rev-vdW-DF2 gives solid Ti(C5Me5)(C3H3N2)3 (C3H3N2 has SMILES c1cn[n-]c1) (molecular crystal, space group C2/c, 4 formula units per primitive cell) a Ti-N bond length (avg.) of 2.077 Å, a Ti-C bond length (avg.) of 2.382 Å, a minimum intermolecular N–H distance of 2.35 Å, a closest intermolecular H···H contact of 2.10 Å, a minimum intermolecular C–H distance of 2.70 Å and a minimum intermolecular Ti–C distance of 3.90 Å. rev-vdW-DF2 predicts that solid Ti(C15H27NSi)(C4H6) (C15H27NSi has SMILES Cc1c(C)c(C)[c-]([Si](C)(C)[N-]C(C)(C)C)c1C, C4H6 has SMILES C=CC=C) (molecular crystal, space group P212121, 4 formula units per primitive cell, an ordered model of a disordered crystal) has a Ti-N bond length (avg.) of 1.998 Å, a Ti-C bond length (avg.) of 2.314 Å, a minimum intermolecular C–H distance of 2.58 Å, a closest intermolecular H···H contact of 2.20 Å and a closest intermolecular C···C contact of 3.42 Å. rev-vdW-DF2 gives solid Ti2(C6H15NSi)2(NMe2)4 (C6H15NSi has SMILES CC(C)(C)[Si](C)(C)[N-2]) (molecular crystal, space group P21/c, 2 formula units per primitive cell) a Ti-N bond length (avg.) of 1.926 Å, a mean bridged Ti-Ti distance of 2.809 Å, a closest intermolecular H···H contact of 2.21 Å, a minimum intermolecular C–H distance of 2.82 Å and a closest intermolecular C···C contact of 3.58 Å.